{"formula": "SrMgSn", "sg": "#62", "case": "Sn 3d core electrons, reference: white tin, in space group 141", "xc": "r²SCAN", "binding energy from the Fermi level [eV]": 484.61, "binding energy shift [eV]": -0.29, "initial state part of the shift [eV]": -0.68, "screening part of the shift [eV]": 0.39}